- KGaBr6 in P1: evGW0@r²SCAN computed direct gap Eg,dir 5.527 eV
- LuSbO3 in R3m: MACE-MPA-0 (machine-learned potential) θD from the mean sound velocity 290.9 K
- Ga5Al2As5Sb2 in R3m: HSE06 hybrid DFT computed direct gap Eg,dir 0.400 eV
- Co9ZnGa2 in P4/mmm, -4.5% biaxial strain in the (001) plane: DFT-LDA total magnetic moment per atom 0.98 μB per atom